{"compound": "amorphous-phase Si3N4", "system": "reaction Si-N + HF → Si-F + H-N of one molecule with one Si-N bond, 3-bond average, typical sites", "method": "r2SCAN on r2SCAN+rVV10 geometries", "remark": "the same calculation in r2SCAN+rVV10 missed its lab check on reaction energies; a learned potential made the glass; many such bonds gave no path; at some sites the attacked bond doesn't fully break", "reaction energy relative to the gas-phase molecule and the pristine glass (negative = exothermic) [eV]": 0.22}
{"compound": "the reaction Mo(NH)F4* → Mo(NH)F3* + F* on Mo/N-terminated β-Mo2N(001)", "method": "RPBE//rev-vdW-DF2", "remark": "this method puts whole depositions too far uphill", "ΔE_rxn (species adsorbed separately) [eV]": -0.35}
{"compound": "reaction Ir(C2H4)(Cp)* → Ir(Cp)* + C2H4* on Ir(111)", "method": "optB88-vdW//rev-vdW-DF2", "remark": "this method puts whole depositions too far uphill", "ΔE_rxn (species adsorbed separately) [eV]": -0.37}
{"compound": "the reaction CH2NH2* → CHNH2* + H* on Si-terminated C49-TiSi2(021) (axes a < c < b)", "method": "RPBE//rev-vdW-DF2", "remark": "not checked against measurements", "ΔE_rxn (species adsorbed separately) [eV]": 0.61}
{"compound": "splitting of surface-bound HF into adsorbed fluorine and hydrogen atoms on Al/Co-terminated CoAl(110)", "method": "RPBE//rev-vdW-DF2", "remark": "not checked against measurements", "ΔE_rxn (species adsorbed separately) [eV]": -1.01}
{"compound": "surface reaction cyclo[CH2CH2CH2CH2CH]* → cyclo[CH2CH2CH2CHCH]* + H* over the Si-terminated (10-12) plane of TaSi2", "method": "RPBE//rev-vdW-DF2", "remark": "not checked against measurements", "ΔE_rxn (species adsorbed separately) [eV]": 0.44}
{"compound": "amorphous WO3 with an OH density of 4.1 nm⁻², as a model of native W oxide", "system": "reaction Ru(dmbd)(CO)3 → C9H9O3Ru* + H* (by C-H scission; Ru(dmbd)(CO)3 = tricarbonyl(2,3-dimethylbutadiene)ruthenium), slab cell with a surface area of 1.46 nm²", "method": "rev-vdW-DF2//r2SCAN+rVV10", "remark": "not checked against measurements; one patch of a glass that a learned potential made", "reaction energy with the products still adsorbed, referenced to the separated reactants [eV]": 0.82}
{"compound": "SiHOC(CH3)(CHC(CH3)(O))* → acac* + SiH* on Cu(111)", "system": "acac: acetylacetonate", "method": "r2SCAN+rVV10//rev-vdW-DF2", "remark": "not checked against measurements", "ΔE_rxn (species adsorbed separately) [eV]": 0.39}
{"compound": "dehydrated a-SiO2 (1.4 free OH nm⁻², strained and exposed Si)", "system": "reaction Si3H8 → SiH(SiH3)2* + H* (opening one of the surface's Si-O bonds), slab cell with a surface area of 1.45 nm²", "method": "optB88-vdW//r2SCAN+rVV10", "remark": "not checked against measurements; one patch of a glass that a learned potential made; the slab has a lower form", "reaction energy with the products still adsorbed, referenced to the separated reactants [eV]": -1.85}
{"compound": "surface reaction CHC(O)CCHCHC_ads → CCHCHCCO_ads + CH_ads over Rh(211)", "method": "optB88-vdW//rev-vdW-DF2", "remark": "not checked against measurements", "ΔE_rxn (species adsorbed separately) [eV]": -0.14}
{"compound": "the reaction TaNBr2* → TaNBr* + Br* on N-terminated ε-TaN(10-11)", "method": "RPBE//rev-vdW-DF2", "remark": "this method puts whole depositions too far uphill", "ΔE_rxn (species adsorbed separately) [eV]": -0.14}
{"compound": "reaction AlH2(acac)* → AlH(acac)* + H* on Al/Rh-terminated RhAl(110)", "system": "acac: acetylacetonate", "method": "r2SCAN+rVV10//rev-vdW-DF2", "remark": "this method puts whole depositions too far uphill", "ΔE_rxn (species adsorbed separately) [eV]": -0.01}
{"compound": "OH-terminated amorphous TiO2 (4.1 OH nm⁻²)", "system": "reaction O-H* + MoO2Cl2 → O-MoO2Cl* + HCl at a full inhibitor layer of 3-hexyne (bound by hexyne + H* → C6H11*; 2.7 per nm²), less one molecule per cell,, slab cell with a surface area of 1.46 nm²", "method": "HSE06-D3(BJ)//r2SCAN+rVV10", "remark": "not checked against measurements; one patch of a glass that a learned potential made; the separated products may be too high", "ΔE_rxn (separated reactants → separated products) [eV]": -0.62}
{"compound": "bare Ru(0001)", "system": "reaction HfCl4 → HfCl3* + Cl* at a full inhibitor layer of diethyl disulfide (bound by Et2S2 → 2 C2H5S*; 2.5 per nm²), 1.57 nm² cell", "method": "optB88-vdW//r2SCAN+rVV10", "remark": "not checked against measurements; the inhibitors move aside, over an unknown barrier", "reaction energy with the products still adsorbed, referenced to the separated reactants [eV]": -1.10}
{"compound": "decomposition of surface-bound BH2Br to surface-bound BH2 and bromine adatom on Mo(110)", "method": "rev-vdW-DF2", "remark": "not checked against measurements", "ΔE_rxn (species adsorbed separately) [eV]": -1.04}
{"compound": "pristine TiN(100)", "system": "reaction [C2H3O2]* + Mo(C6H6)2 → [C2H3O2]Mo(C6H6)* + C6H6 at a full inhibitor layer of acetic acid (bound by AcOH → C2H3O2* + ½ H2; 5.6 per nm²), less one molecule per cell,, slab cell with a surface area of 1.78 nm²", "method": "r2SCAN+rVV10", "remark": "not checked against measurements; a structure isn't fully relaxed", "ΔE_rxn (separated reactants → separated products) [eV]": -0.81}
{"compound": "otherwise uncovered (2×1) Si(001) with SB steps in the rebonded configuration", "system": "reaction CH3* + H* → CH4(g) (recombinative desorption) at the two atoms of the upper terrace's last dimer (Si-CH3 and Ge-H), lateral cell area of 4.73 nm²", "method": "HSE06-D3(BJ)//r2SCAN+rVV10", "remark": "not checked against measurements; a structure isn't fully relaxed; its electronic state is in doubt; other bonds change too; the steps were kept buckled, though a level form with spins is lower in some methods", "reaction energy to the separated products [eV]": 1.36, "desorption energy E_des (gaseous product) [eV]": 0.00}
{"compound": "the reaction CH3CHOH* → CH2CHOH* + H* on W(110)", "method": "rev-vdW-DF2", "remark": "not checked against measurements", "ΔE_rxn (species adsorbed separately) [eV]": -0.67}
{"compound": "Cl-capped silicon (100)-(2×1) surface, one Cl on each atom of the dimers", "system": "reaction Cl* + SiH4 → H* + SiH3Cl, slab cell with a surface area of 1.18 nm²", "method": "ωB97M-V//r2SCAN+rVV10 with a CCSD(T) cluster correction", "remark": "not checked against measurements", "ΔE_rxn (separated reactants → separated products) [eV]": -0.03}
{"compound": "porous organosilicate glass (SiCOH) with two methyl groups to three Si (modelled as Si27C18O45H54)", "system": "reaction Si-CH3 + NH3 → Si-NH2 + CH4 of one molecule with one Si-CH3 bond, mean over 3 typical bonds", "method": "r2SCAN+rVV10", "remark": "this method missed its lab check on reaction energies; the glass is a bond-switching model", "reaction energy (relative to the gas-phase molecule and pristine glass, by-product in the gas phase, negative if exothermic) [eV]": -0.68}
{"compound": "hydroxylated monoclinic ZrO2(-111) with 4.5 bridging OH nm⁻²", "system": "reaction Hf(MeCp)2Me(OMe) → Hf(MeCp)2(OMe)* + Me* (Hf(MeCp)2Me(OMe) = methoxo(methyl)bis(methylcyclopentadienyl)hafnium), slab cell with a surface area of 1.33 nm²", "method": "HSE06-D3(BJ)//r2SCAN+rVV10", "remark": "not checked against measurements", "reaction energy with the products still adsorbed, referenced to the separated reactants [eV]": -1.77}
{"compound": "surface reaction CH3C(CH2)NC_ads → CH3C(CH2)N_ads + C_ads at the Ni/Si-terminated (111) surface of NiSi", "method": "rev-vdW-DF2", "remark": "not checked against measurements; the surface itself rearranges", "ΔE_rxn (species adsorbed separately) [eV]": -0.27}
{"compound": "the reaction TiCpCl2* + AlH(CH3)2Cl* → Ti(CH3)CpCl2* + AlH(CH3)Cl* on Al-terminated γ-TiAl(110)", "method": "rev-vdW-DF2", "remark": "this method puts whole depositions too far uphill; a bond is so stretched that an adsorbate may be little more than its pieces", "ΔE_rxn (species adsorbed separately) [eV]": 0.59}
{"compound": "H2O* + Cl* → HCl* + OH* step on the (110) surface of CoSi2 with mixed Co/Si termination", "method": "RPBE//rev-vdW-DF2", "remark": "not checked against measurements", "ΔE_rxn (species adsorbed separately) [eV]": 0.37}